First-principles data

HSE06 ΔSCF on r²SCAN+rVV10 geometries predicts that a surface Ga atom (bonded to 3 As, and to N of the adsorbate; 0.6 Å below the adsorbate-free surface's top heavy atom) beside intact adsorbed NH3 on pristine In0.5Ga0.5As(110) (surface coverage 0.69 nm⁻²) (remark: its lab check passed, but had no case like this; the alloy is an ordered stand-in) has a core-level Ga 2p3/2 binding-energy shift (relative to the substrate's own line) of 0.04 eV. DFT (r2SCAN) gives monoclinic HfO2 (P21/c) containing Y dopants clustered on neighbouring sites at 12.5% of the cation sites, with vacancies on 3.12% of the O sites compensating their charge (variable-cell relaxation to zero stress, Hf28Y4O62 supercell) (remark: not checked against measurements) an energy relative to the polar Pca21 phase of -42.4 meV per formula unit. r²SCAN on r²SCAN+rVV10 geometries gives a Si atom (bonded to 2 Cl, and to O of the surface) of intact adsorbed SiCl2 on HfO2(-111) (monoclinic, hydroxylated, 2.3 terminal OH nm⁻² + 2.3 bridging OH nm⁻²) (surface coverage 0.76 nm⁻²) (remark: at best metastable, as a reacted form is lower) a Bader charge of Si (ground state) of 1.53 e, a Bader charge of Si (with the core hole, counting its charge) of 1.55 e and an adsorbate's gain of Bader electrons with the core hole (which overstates the charge transfer) of 0.31. DFT (r2SCAN) gives an O atom (bonded to 2 In, 1 Ga and 1 Zn; 2.75 Å from the defect) at an O vacancy holding two H (charge 0; as two H on metals; the missing O was bonded to 1 In and 3 Zn; nearest metals Zn at 1.8 Å, In at 1.9 Å, Zn at 2.0 Å, Zn at 3.2 Å and Zn at 3.2 Å) in low-density a-InGaZnO4 (ρ = 4.75 g/cm³) (remark: not checked against measurements; a learned potential made the glass; includes a lasting rearrangement of the glass; with the core hole its sign may differ) an initial-state O 1s binding-energy shift (relative to its element's mean in the defect-free film) of 0.24 eV and an initial-state O 1s binding-energy shift (relative to the same atom without the defect) of -0.10 eV. LAK on r²SCAN geometries predicts that an O atom (bonded to 2 Ga and 1 Zn; 2.60 Å from the defect) at interstitial H (charge +1; as a hydroxyl; nearest metals Ga at 2.4 Å, Ga at 2.5 Å, Ga at 2.9 Å, Ga at 3.1 Å and Zn at 3.3 Å) in a-Ga-Zn-O (cation ratio Ga:Zn = 5:1) (remark: such values missed their lab check; a learned potential made the glass) has a quadrupole coupling C_Q of ¹⁷O of 4.40 MHz. optB88-vdW//rev-vdW-DF2 gives Ta(CH3)3Cl2 adsorbed on Al-terminated Al3Ta(110) precovered with 17.9 Ta per nm² (1.4 nm² cell) (remark: the same calculation in rev-vdW-DF2 missed its lab check on clean surfaces; it may split as it lands) an adsorption energy (negative if bound) of -5.35 eV. r²SCAN+rVV10 gives the etch step (*Ge)(*Si)(*SiCl)SiCl + Cl2(g) → (*Si)(*SiCl)SiCl2 + *GeCl (Cl2 breaking the Si-Ge back bond; Ge in place of one of the site's Si neighbours) on Si(100)-2×1 with the dangling bond of every dimer atom saturated by one Cl (in-plane cell area of 1.18 nm²) (remark: not checked against measurements) an adsorption energy before reaction (negative if bound) of -0.19 eV and a reaction energy (from the separated reactants to the product) of -1.37 eV. r²SCAN+rVV10//rev-vdW-DF2 gives COOH adsorbed on Ru(10-15) precovered with 1.8 (EtCp) per nm² (1.69 nm² cell) (remark: the same calculation in rev-vdW-DF2 missed its lab check on clean surfaces) a formation energy (against H2O(g), CH4(g) and H2(g)) of 0.76 eV. RPBE ΔSCF on r²SCAN+rVV10 geometries gives a surface Cu atom (bonded to 8 Cu, and to Si of the adsorbate; level with the adsorbate-free surface's top heavy atom; one of 2 alike) beside the adsorbed product of the step SiH2Cl2 → SiH2Cl* + Cl* on pristine Cu(100) (surface coverage 0.99 nm⁻²) (remark: its lab check passed, but had no case like this; the product may have lower forms) a core-level Cu 2p3/2 binding energy (from the Fermi level, calibrated to one measured line) of 932.85 eV and a core-level Cu 2p3/2 binding-energy shift (relative to the substrate's own line) of 0.04 eV. DD-PBE0 on HSE06 geometries gives the (Mg(Al) + Hf(Al)) complex in AlN (charge -1, spin 1/2, about Cs symmetry, nucleus: N with 3 Al at 1.87 to 1.89 Å and 1 Hf at 2.12 Å, 2.12 Å from the atom with the most spin) a quadrupole coupling eQVzz/h of ¹⁴N of 0.61 MHz and a net spin on the atom (in its Voronoi cell) of 0.051 electrons. HSE06 ΔSCF on r²SCAN+rVV10 geometries gives a Si atom (in C3H9Si; bonded to 3 C, and to O of the surface) of reacted SiMe3Cl (split into C3H9Si (on O) and Cl (on Al)) on hydroxylated α-Al2O3(0001), with 5.1 terminal OH and 5.1 bridging OH per nm² (coverage 0.73 per nm²) (remark: not checked against measurements; other products may be lower) a core-level Si 2p3/2 binding-energy shift (relative to Si bonded to 3 C and Cl in gaseous SiMe3Cl) of 0.54 eV. TASK predicts that a germanium vacancy (V_Ge) near the interface of SiO2 with (001)-oriented Si0.5Ge0.5 biaxially strained to match silicon (9.0 Å deep in Si0.5Ge0.5 from interface 2, site coordinated by 2 Ge and 2 Si) (remark: one site in one model; one charge is only metastable; a nearby site is lower; a lower state of another sort isn't counted; the defect moves or rebonds away from this site; not converged with the cell's size; the same calculation in HSE06 missed its lab check) has a transition level above valence band of Si0.5Ge0.5 (-2/-3) of 1.17 eV. DFT (LDA) predicts that Nd-doped polar orthorhombic ZrO2 (Pca2₁) with Nd on 6.25% of cation sites and charge-compensating vacancies on 1.56% of O sites (lattice-matched to the polar phase's (111) plane under 0% biaxial strain, own minimum-energy orientation, cation disorder from a single Zr30Nd2O63 SQS) (remark: not checked against measurements) has an energy relative to the polar Pca21 film of 0.0 meV per formula unit. RPBE predicts that a 6-atom Re cluster on Co(0001) (unreacted with the surface) (remark: the same calculation in r2SCAN+rVV10 missed its lab check; a larger cell may hold a lower, longer shape) has an energy of the heaped or upright form less the flat-lying form of 0.36 eV. DFT (r2SCAN) gives an O atom (bonded to 3 In and 1 Zn; 3.00 Å from the defect) at an O vacancy with one H 2.2 Å away (charge -1; as H on metal; the missing O was bonded to 1 In and 3 Zn; the metals nearest to the vacant site are Zn at 1.5 Å, In at 1.9 Å, Zn at 2.4 Å, Zn at 2.5 Å and Zn at 3.7 Å) in amorphous In-Ga-Zn oxide (In:Ga:Zn = 2:1:2) (remark: such values missed their lab check; a learned potential made the glass; metals trap two of the electrons, and in HSE06 such forms are almost never as stable as charge +1) a quadrupole coupling C_Q of ¹⁷O of 1.41 MHz and a field-gradient asymmetry η of 0.70. binary-encounter-Bethe (BEB) theory on G0W0 levels//ωB97X-D3(BJ) gives gaseous AlCl2 (name: aluminium dichloride) (remark: not checked against measurements) a total electron-impact ionization cross section at 70 eV of 9.89 Å², a total electron-impact ionization cross section at 100 eV of 9.26 Å², a total electron-impact ionization cross section at 200 eV of 6.94 Å², a total electron-impact ionization cross section at 500 eV of 3.89 Å² and a total electron-impact ionization cross section at 1000 eV of 2.31 Å².